DFT results

r2SCAN meta-GGA gives BaSr5Zn6 [#65] an elastic constant (C11) of 51.9 GPa, an elastic constant (C12) of 12.2 GPa, an elastic constant (C13) of 16.4 GPa, an elastic constant (C22) of 52.3 GPa, an elastic constant (C23) of 16.6 GPa and an elastic constant (C33) of 48.0 GPa.